Simulation summary

When BeGa2SiN4 (I-42m, No. 121) is calculated with DFT-r2SCAN, the frequency of the lowest Γ-point optical mode (negative values denote imaginary frequencies) is 229.5 cm-1, the Tr(κL)/3 at 300 K is 80.42 W/mK, the in-plane (⊥ c) lattice thermal conductivity at 300 K is 80.45 W/mK and the orientation-averaged phonon thermal conductivity at 300 K for isotopically pure material is 87.08 W/mK.
We ran HSE12s on MoB3 (R-3m) (+0.8% biaxial strain in the (0001) plane) and found that its volume is 9.1 Å³ per atom.
We ran DFT-PBEsol on Cd3Zn2Te5 (Imm2) and found that its bulk modulus B is 44 GPa.
We ran DFT-HSE06 on Ni3In2Sn (P6/mmm) and found that its calculated electronic band gap is 0.00 eV.
When HfCo2Ag (P4/mmm) (on the lattice of HfCo2Cu) is calculated with DFT-r2SCAN, the density of states N(E) averaged over approximately EF ± 0.2 eV is 0.352 states/eV per atom, the mean carrier speed at the Fermi energy is 3.435 10⁵ m/s, the spin polarisation in the vicinity of the Fermi level is -86.38 % and the largest on-site spin moment is 0.699 μB.
When Mg3Y2Mn (P4/mmm, No. 123) is calculated with DFT (LDA), the net spin moment is 0.59 μ_B/atom.
We ran DFT-HSE06 on NbRhSi (F-43m, No. 216) and found that its calculated electronic band gap is 1.16 eV.
We ran DFT-r2SCAN on Rb4Br3I (Cmmm, No. 65) and found that its frequency of the lowest Γ-point optical mode (negative values denote imaginary frequencies) is 29.47 cm-1, its average high-frequency dielectric constant is 2.472 and its zero-frequency electronic refractive index (directional average) is 1.572.
We ran DFT-PBEsol on Ru3Zn2Ge (P2/m, No. 10) and found that its density of states N(E) averaged over approximately EF ± 0.4 eV is 1.007 states/eV per atom and its ω_max(Γ) of the simulation cell is 281.9 cm-1.
We ran Tersoff (force field) on SiGe3 (Imm2, No. 44) and found that its volume is 21.9 Å³ per atom.
We ran DFT-r2SCAN on InAl4As3Bi2 (Imm2, No. 44) and found that its hole effective mass mh* harmonically averaged over directions is 0.114 m_e, its polycrystalline shear modulus in the Voigt-Reuss-Hill approximation is 32.86 GPa, its Young's modulus E in the Hill approximation is 82.96 GPa, its polycrystalline Poisson's ratio ν (Hill average) is 0.262 and its longitudinal sound velocity vl (polycrystalline) is 4.408 km s⁻¹.
We ran HISS on HfNiCuSi2 (I-4m2, No. 119) (remark: without LO-TO splitting) and found that its highest optical phonon frequency at Γ is 534 cm-1.
We ran DFT-HSE06 on ZrAgGa2 (P4/mmm, No. 123) (under 4.5 GPa pressure) and found that its calculated electronic band gap is 0.00 eV.
When Li5Cu3 (P4/mmm, No. 123) is calculated with DFT-PBEsol (remark: without LO-TO splitting), the highest optical phonon frequency at Γ is 382 cm-1.
We ran r²SCAN+rVV10+SOC on MgCd2ZnTe4 (R3m, No. 160) and found that its E_form is -0.62 eV per atom.
We ran PET-OMat-S (machine-learned potential) on K3NaCu2As2 (Pm, No. 6) and found that its E_form is -0.34 eV per atom.